{"formula": "SrZr(BO3)2", "sg": "R-3", "case": "(10-14) surface", "xc": "r2SCAN+rVV10", "specific surface energy [J/m²]": 1.0}
{"formula": "ordered Ge₀.₁₈₇₅Si₀.₈₁₂₅(11̄0) slab", "sg": "P1, #1", "xc": "DFT-r2SCAN", "remark": "may be polar", "specific surface energy [J/m²]": 1.6}
{"formula": "intermetallic ZrFe₄Al(100) slab", "sg": "F4̄3m, #216", "xc": "DFT-r2SCAN", "specific surface energy [J/m²]": 2.2}
{"formula": "sodium copper zirconium sulfide (NaCuZrS₃)", "sg": "Cmcm, #63", "case": "(130)-oriented surface", "xc": "DFT-r2SCAN", "specific surface energy [J/m²]": 0.5}
{"formula": "intermetallic Sr₄CdTl₃(101) slab", "sg": "I4/mmm, #139", "xc": "DFT-PBEsol", "specific surface energy [J/m²]": 0.6}
{"formula": "LiInGe2Se6", "sg": "Cc", "case": "(110) surface", "xc": "DFT-r2SCAN", "specific surface energy [J/m²]": 0.2}
{"formula": "zinc beryllium sulfide (Zn₃BeS₄)", "sg": "R3m, #160", "case": "(112̄0)-oriented surface", "xc": "DFT-r2SCAN", "specific surface energy [J/m²]": 0.5}
{"formula": "intermetallic NiPt₂(012) slab", "sg": "Pnma, #62", "xc": "DFT-r2SCAN", "specific surface energy [J/m²]": 1.9}
{"formula": "Na3HgF6", "sg": "R3", "case": "(2-1-16) surface", "xc": "r2SCAN+rVV10", "specific surface energy [J/m²]": 0.4}
{"formula": "CaY2O4", "sg": "Fd-3m", "case": "(100) surface", "xc": "DFT-r2SCAN", "remark": "may be polar", "specific surface energy [J/m²]": 1.6}
{"formula": "ordered In₀.₁₂₅Ga₀.₈₇₅As(331) slab", "sg": "F4̄3m, #216", "xc": "DFT-r2SCAN", "remark": "may be polar", "specific surface energy [J/m²]": 0.9}
{"formula": "calcium cadmium germanide (CaCdGe)", "sg": "P6̄2m, #189", "case": "(101̄1)-oriented surface", "xc": "DFT-r2SCAN", "specific surface energy [J/m²]": 0.9}